Simulation summary

Mg-Zr-Pt-Ag compound MgZrPtAg (space group F-43m, cubic) by r2SCAN => interband ε2 (0.5 eV) 60, interband ε2 (0.75 eV) 34, interband ε2 (1 eV) 31, interband ε2 (1.25 eV) 19, interband ε2 (1.5 eV) 14, interband ε2 (2 eV) 14
La6Ge2SiTe3 (space group C2/m) by r²SCAN+rVV10 => interband ε2 (0.5 eV) 17, interband ε2 (0.75 eV) 13, interband ε2 (1 eV) 12, interband ε2 (1.25 eV) 12, interband ε2 (1.5 eV) 11, interband ε2 (2 eV) 6.7
yttrium palladium germanide Y2PdGe3 (space group P6/mmm, hexagonal) by r2SCAN => interband ε2 (0.5 eV) 33, interband ε2 (0.75 eV) 15, interband ε2 (1 eV) 13, interband ε2 (1.25 eV) 18, interband ε2 (1.5 eV) 19, interband ε2 (2 eV) 25
TaNb6Sn (space group Pm-3) by r2SCAN => interband ε2 (3 eV) 17, interband ε2 (5 eV) 11
U-Np-Fe-Ir compound UNpFeIr (space group F-43m, cubic) by r2SCAN => interband ε2 (3 eV) 23, interband ε2 (5 eV) 15
Sc-Pd-Cu compound Sc3PdCu8 (space group P3m1, trigonal) by r2SCAN => interband ε2 (0.5 eV) 102, interband ε2 (0.75 eV) 72, interband ε2 (1 eV) 42, interband ε2 (1.25 eV) 29, interband ε2 (1.5 eV) 18, interband ε2 (2 eV) 16
Ba-Sn-Bi compound BaSn2Bi3 (space group Pmmn, orthorhombic) by r²SCAN+rVV10 => interband ε2 (3 eV) 16, interband ε2 (5 eV) 5.1
Ni3Ir (space group P63/mmc) by r2SCAN => interband ε2 (3 eV) 15, interband ε2 (5 eV) 5.4
La-Ni-Ga compound La3Ni6Ga2 (space group Im-3m, cubic) by r2SCAN => interband ε2 (3 eV) 13, interband ε2 (5 eV) 7.7
Ba-Ag-In compound BaAg2In (space group P63/mmc, hexagonal) by r2SCAN => interband ε2 (0.5 eV) 57, interband ε2 (0.75 eV) 43, interband ε2 (1 eV) 23, interband ε2 (1.25 eV) 12, interband ε2 (1.5 eV) 8.1, interband ε2 (2 eV) 12
Pd-Pt-In compound Pd2Pt6In (space group C2/m, monoclinic) by r2SCAN => interband ε2 (3 eV) 11, interband ε2 (5 eV) 5.0
Zr2InN (space group R-3m) by r2SCAN => interband ε2 (3 eV) 13, interband ε2 (5 eV) 7.1
Mo-Pd-Zn compound MoPd9Zn2 (space group P4/mmm, tetragonal) by r2SCAN => interband ε2 (3 eV) 17, interband ε2 (5 eV) 5.7
Sc-Ir-Ga compound Sc4Ir5Ga (space group P4/mmm, tetragonal) by r2SCAN => interband ε2 (0.5 eV) 89, interband ε2 (0.75 eV) 69, interband ε2 (1 eV) 71, interband ε2 (1.25 eV) 38, interband ε2 (1.5 eV) 22, interband ε2 (2 eV) 16
Fe-Rh compound Fe2Rh (space group P4/mmm, tetragonal) by r2SCAN => interband ε2 (0.5 eV) 41, interband ε2 (0.75 eV) 50, interband ε2 (1 eV) 38, interband ε2 (1.25 eV) 29, interband ε2 (1.5 eV) 24, interband ε2 (2 eV) 26
Mo-Pt compound MoPt5 (space group Cmmm, orthorhombic) by r2SCAN => interband ε2 (0.5 eV) 118, interband ε2 (0.75 eV) 75, interband ε2 (1 eV) 57, interband ε2 (1.25 eV) 57, interband ε2 (1.5 eV) 56, interband ε2 (2 eV) 41
Ti-Zn-Ga compound Ti5Zn2Ga5 (space group C2/m, monoclinic) by r2SCAN => interband ε2 (3 eV) 13, interband ε2 (5 eV) 16
Sr-Mg-Cu compound Sr2MgCu2 (space group P4/mbm, tetragonal) by r2SCAN => interband ε2 (3 eV) 5.4, interband ε2 (5 eV) 2.0
Sr2CoPdN (space group P4/mmm) by r2SCAN => interband ε2 (3 eV) 10, interband ε2 (5 eV) 3.0
Ba-Ag-Bi compound Ba2AgBi2 (space group C2/m, monoclinic) by r²SCAN+rVV10 => interband ε2 (0.5 eV) 2.5, interband ε2 (0.75 eV) 3.0, interband ε2 (1 eV) 5.7, interband ε2 (1.25 eV) 8.7, interband ε2 (1.5 eV) 13, interband ε2 (2 eV) 17
hafnium tantalum nitride HfTaN2 (space group Pbcm, orthorhombic) by r2SCAN => interband ε2 (0.5 eV) 30, interband ε2 (0.75 eV) 24, interband ε2 (1 eV) 13, interband ε2 (1.25 eV) 8.7, interband ε2 (1.5 eV) 7.1, interband ε2 (2 eV) 7.5
yttrium iridium germanide Y2IrGe2 (space group C2/m, monoclinic) by r2SCAN => interband ε2 (0.5 eV) 39, interband ε2 (0.75 eV) 30, interband ε2 (1 eV) 22, interband ε2 (1.25 eV) 19, interband ε2 (1.5 eV) 15, interband ε2 (2 eV) 16
Mn2Co3Zn (space group Cmmm) by r2SCAN => interband ε2 (3 eV) 20, interband ε2 (5 eV) 7.7
As1 Sb1 (space group C2/m, monoclinic) by r²SCAN+rVV10 => interband ε2 (0.5 eV) 7.7, interband ε2 (0.75 eV) 9.9, interband ε2 (1 eV) 8.7, interband ε2 (1.25 eV) 8.5, interband ε2 (1.5 eV) 12, interband ε2 (2 eV) 22